- monoclinic Al4P2AsSb (Cm, #8), under uniaxial strain of +3% in the [010] direction: PET-OMAD-S (machine-learned potential) E_strained − E_unstrained 5.257 meV/atom, uniaxial tensile stress (negative in compression) 2.488 GPa
- alpha-quartz silica (P3_221, #154), biaxially strained by -0.5% in the (0001) plane: GGA-PBE E_strained − E_unstrained 0.185 meV/atom, average in-plane normal stress (+ tensile, − compressive) -0.470 GPa
- monoclinic InCu3O2 (P2, #3), under uniaxial strain of -1.2% in the [100] direction: GGA-PBE E_strained − E_unstrained 0.107 meV/atom, uniaxial tensile stress (negative in compression) -0.174 GPa
- LuAlO3 (R3m), -2% biaxial strain in the (0001) plane: GGA-PBE E_strained − E_unstrained 7.572 meV/atom, average in-plane normal stress (+ tensile, − compressive) -5.220 GPa
- tetragonal In5Ga3N8 (P-4, #81), biaxially strained by -0.5% in the (001) plane: GGA-PBE E_strained − E_unstrained 0.404 meV/atom, average in-plane normal stress (+ tensile, − compressive) -0.832 GPa
- rhombohedral magnesium metastannate (MgSnO3) (R32, #155), under uniaxial strain of +2.4% in the [11-20] direction: DFT-LDA E_strained − E_unstrained 4.464 meV/atom, uniaxial tensile stress (negative in compression) 5.488 GPa
- RbCuAlN2 (P-4m2), +1.5% biaxial strain in the (001) plane, other dimensions held: PET-OMat-S (machine-learned potential) E_strained − E_unstrained 3.696 meV/atom, average in-plane normal stress (+ tensile, − compressive) 2.267 GPa
- rhombohedral TaNb3C3 (R3m, #160), biaxially strained by +1.5% in the (0001) plane: MACE-MPA-0 (machine-learned potential) E_strained − E_unstrained 8.571 meV/atom, average in-plane normal stress (+ tensile, − compressive) 7.141 GPa
- rhombohedral Li16TaNbP8O (R3, #146), (0001) plane strained biaxially by +1.5%, remaining dimensions unchanged: PET-OMat-S (machine-learned potential) E_strained − E_unstrained 2.108 meV/atom, average in-plane normal stress (+ tensile, − compressive) 1.340 GPa
- ZrSi5N8 (I-4), -0.8% uniaxial strain along [100]: PET-OMAD-S (machine-learned potential) E_strained − E_unstrained 0.054 meV/atom, uniaxial tensile stress (negative in compression) -0.324 GPa
- Cd2SSe (I212121), +1% biaxial strain in the (001) plane: PET-OMat-S (machine-learned potential) E_strained − E_unstrained 0.740 meV/atom, average in-plane normal stress (+ tensile, − compressive) 0.430 GPa
- hexagonal Y2Ni12As7 (P-6, #174), (0001) plane strained biaxially by +2%, remaining dimensions unchanged: PET-OMat-S (machine-learned potential) E_strained − E_unstrained 10.90 meV/atom, average in-plane normal stress (+ tensile, − compressive) 6.015 GPa
- WMoS4, nanosheet, uniaxial strain of +6% in the sheet plane, transverse to the shortest primitive vector, no Poisson relaxation: GFN1-xTB (tight binding) E_strained − E_unstrained 29.37 meV/atom, σ2D (uniaxial, tensile positive) 4.832 N/m
- 2H-tin disulfide (P-3m1, #164), biaxially strained by +3% in the (0001) plane: PBEsol+D3 E_strained − E_unstrained 16.68 meV/atom, average in-plane normal stress (+ tensile, − compressive) 4.013 GPa
- CuWO4 (P-1), +3% biaxial strain in the (010) plane, other dimensions held: CHGNet 0.3.0+D3(BJ) (machine-learned potential) E_strained − E_unstrained 12.24 meV/atom, average in-plane normal stress (+ tensile, − compressive) 5.353 GPa
- Mn2ZrTiO6 (R3), -0.75% biaxial strain in the (0001) plane: revPBE (remark: doubtful: it includes the strain energy of another functional's geometry) E_strained − E_unstrained 11.72 meV/atom
- Hf2TiSe4Te2 (P3m1), +1.6% biaxial strain in the (0001) plane: r2SCAN+D3(BJ) E_strained − E_unstrained 4.961 meV/atom, average in-plane normal stress (+ tensile, − compressive) 1.895 GPa
- triclinic Ag4TeO5 (P-1, #2), biaxially strained by -1% in the (010) plane: SevenNet-l3i5 (machine-learned potential) E_strained − E_unstrained 0.801 meV/atom, average in-plane normal stress (+ tensile, − compressive) -0.802 GPa
- Ti4CdSnC2 (P-6m2), -1.2% biaxial strain in the (0001) plane: PET-OMAD-S (machine-learned potential) E_strained − E_unstrained 3.871 meV/atom, average in-plane normal stress (+ tensile, − compressive) -3.620 GPa
- orthorhombic CdHgSTe (Pmm2, #25), (001) plane strained biaxially by +2%, remaining dimensions unchanged: r²SCAN E_strained − E_unstrained 6.933 meV/atom, average in-plane normal stress (+ tensile, − compressive) 1.893 GPa
- In3NAsSb (P3m1), +1.6% biaxial strain in the (0001) plane, other dimensions held: PET-MAD-S 1.6 (machine-learned potential) E_strained − E_unstrained 4.972 meV/atom, average in-plane normal stress (+ tensile, − compressive) 1.887 GPa
- SiGe7 (Amm2), +2.4% shear strain between [100] and [010]: DFT-LDA E_strained − E_unstrained 1.681 meV/atom, stress in shear 1.044 GPa
- orthorhombic barium titanate (BaTiO3) (Amm2, #38), under uniaxial strain of -0.8% in the [100] direction: rigid-ion Morse (force field) (remark: doubtful) E_strained − E_unstrained 0.320 meV/atom, uniaxial tensile stress (negative in compression) -1.038 GPa
- monoclinic Sc2InN3 (C2/m, #12), +3.6% shear, axes [010] and [001]: PET-OMat-S (machine-learned potential) E_strained − E_unstrained 5.630 meV/atom, stress in shear 4.109 GPa